amorphous InGaZnO4 (cooled at 270 K/ps), hydroxyl's O at interstitial H (charge +1)
functional: LAK on r2SCAN geometries
remark: such values missed their lab check; a learned potential made the glass; some sites include a lasting rearrangement of the glass
¹⁷O C_Q magnitude (mean of 36 sites): 5.75 MHz
¹⁷O C_Q magnitude (min of 36 sites): 3.05 MHz
largest absolute ¹⁷O quadrupole coupling constant C_Q among 36 sites: 7.21 MHz
1σ variation over 36 sites in the unsigned ¹⁷O NMR quadrupolar coupling C_Q: 0.93 MHz
mean magnitude of the ¹⁷O quadrupolar coupling constant C_Q over the 7 sites coordinated by 2 In and 1 Zn: 5.63 MHz